Computed values

PtCoB2 (P2_1/m) by DFT (PBEsol) => calculated band gap E_g 0.00 eV
ScInAlGaO6 (R3) by DFT (PBEsol) => length of lattice vector a 5.123 Å, c-axis length 13.93 Å, ρ_calc 5.545 g/cm3, average nearest-neighbor distance ⟨d_NN⟩ 1.953 Å, shortest Ga–neighbor distance in the first coordination shell 1.956 Å, d_max from Ga to its first coordination shell 2.074 Å
Cu2InGaO4 (P-3m1), +2.4% (0001) biaxial strain by DFT (PBE) => lowest ω_opt(Γ) (< 0 if imaginary) 42.24 cm-1
Cd3Zn3STe5 (Cm) by PET-OMAD-S (machine-learned potential) => volume 29.3 Å^3/atom
ordered PbTe0.5S0.5 (R-3m) by DFT (PBEsol) => volume 29.3 Å^3/atom
Ge2CO6 (C2), constrained to the Si2CO6 lattice by PBE0@PBE => calculated smallest direct gap 6.832 eV
SnTi3C2Ge2 (P3m1) by DFT-LDA => formation enthalpy 0.25 eV/atom
In3P2As (P3m1), +0.75% (0001) biaxial strain by SCAN => strain energy 1.040 meV per atom, ⟨σ_∥⟩ (tension positive) 1.127 GPa
BeZnTe2 (P3m1) by AM05 => formation enthalpy -0.33 eV/atom
LiGaSe2 (P-4m2), 67% unlike-species pairs, Pm ordering by PBEsol+D3(BJ) (remark: doubtful: it includes the strain energy of another functional's geometry) => total-energy difference E − E(ordered R3m) -86.42 meV per atom
In7P5As2 (Imm2), 43% unlike-species pairs, Imm2 ordering by PET-OMat-S (machine-learned potential) => E − E(Imm2 order, 29% unlike pairs) 0.332 meV per atom
SrHfO3 (P4/mbm), +1.5% uniaxial strain along [110] by r2SCAN meta-GGA => strain energy 2.544 meV per atom, uniaxial stress (tension positive) 4.152 GPa